Simulation summary

## TiPO4 (space group Cmcm)
PBE results
remark: doubtful
density of states within about 0.4 eV of the Fermi level: 0.251 states/eV per atom